Task: estimate the DFT (r2SCAN) result for a neutral titanium-site vacancy (V(Ti)) in TiSiO4 in Pnc2 (24-atom cell).
Answer: net spin magnetic moment per cell 4 μB and maximum site-projected spin moment 0.671 μB

Q: What does revPBE give for a neutral fluorine-site vacancy (V(F)) (5-fold site) in Li6MgF8 in Fm-3m (30-atom cell)?
A: The net spin magnetic moment per cell is 1 μB and the maximum site-projected spin moment is 0.280 μB.

Task: estimate the DFT (PBE) result for a neutral arsenic-site vacancy (V(As)) (site 2 of 2) in Al4PAs3 in Amm2 (32-atom cell) (remark: doubtful: the moment doesn't fit the electron count, so bands are partly filled on this k-mesh).
Answer: net spin magnetic moment per cell 0.889 μB and maximum site-projected spin moment 0.062 μB

Q: What does DFT (r2SCAN) give for lead substituting for aluminum (Pb(Al)) in GaAlN2 in R3m (1 in 7)?
A: The net spin magnetic moment per cell is 0.988 μB and the maximum site-projected spin moment is 0.123 μB.

Task: estimate the DFT (PBE) result for cadmium substituting for gallium (Cd(Ga)) (site 4 of 4) in Ga4AlAs5 in R3m (1 in 16) (remark: doubtful).
Answer: net spin magnetic moment per cell 0.481 μB and maximum site-projected spin moment 0.044 μB

Task: estimate the DFT (r2SCAN) result for a neutral indium-site vacancy (V(In)) in a sheet of BiInSe3 (35-atom cell).
Answer: net spin magnetic moment per cell 2.998 μB and maximum site-projected spin moment 0.379 μB

Q: What does DFT (r2SCAN) give for a neutral oxygen-site vacancy (V(O)) (next to 4 La) in La2Sn2O7 in Fd-3m (44-atom cell)?
A: The net spin magnetic moment per cell is 0.003 μB and the maximum site-projected spin moment is 0.000 μB.

Task: estimate the DFT-LDA result for nitrogen substituting for oxygen (N(O)) (site 1 of 3) in GeSi2O6 in C2 (16.7% N).
Answer: net spin magnetic moment per cell 1 μB and maximum site-projected spin moment 0.304 μB

Task: estimate the DFT-LDA result for S substituting for Br in a sheet of AuBr (1 in 18) (remark: doubtful: the moment doesn't fit the electron count, so bands are partly filled on this k-mesh).
Answer: net spin magnetic moment per cell 0.557 μB and maximum site-projected spin moment 0.170 μB

Task: estimate the DFT (PBE) result for silver substituting for zinc (Ag(Zn)) (site 2 of 3) in MgCd2Zn3O6 in P3m1 (1 in 9) (remark: doubtful: the moment doesn't fit the electron count, so bands are partly filled on this k-mesh).
Answer: net spin magnetic moment per cell 0.517 μB and maximum site-projected spin moment 0.152 μB

Task: estimate the PBE+D3(BJ) result for a neutral H vacancy in Sr2MgH6 in P-3m1 (27-atom cell) (remark: doubtful).
Answer: net spin magnetic moment per cell 1 μB

Q: What does rev-vdW-DF2 give for cobalt substituting for manganese (Co(Mn)) in H2MnO2 in C2/m (1 in 6)?
A: The net spin magnetic moment per cell is 1.998 μB and the maximum site-projected spin moment is 4.462 μB.

Q: What does DFT (r2SCAN) give for a neutral hydrogen interstitial (H(i)) in ScAlO3 in R3c (70-atom cell)?
A: The net spin magnetic moment per cell is 1 μB and the maximum site-projected spin moment is 0.087 μB.

Q: What does LAK give for a neutral oxygen-site vacancy (V(O)) (site 3 of 4) in TaNbO5 in C2/m (28-atom cell)?
A: The net spin magnetic moment per cell is 1.996 μB and the maximum site-projected spin moment is 0.553 μB.

Task: estimate the DFT (PBEsol) result for cobalt substituting for ruthenium (Co(Ru)) (site 1 of 2) in beta-RuP4 (1 in 6).
Answer: net spin magnetic moment per cell 1 μB and maximum site-projected spin moment 0.556 μB

Q: What does PBEsol+D3(BJ) give for phosphorus substituting for oxygen (P(O)) (site 3 of 3) in brownmillerite Sr2In2O5 (10% P)?
A: The net spin magnetic moment per cell is 0.995 μB and the maximum site-projected spin moment is 0.535 μB.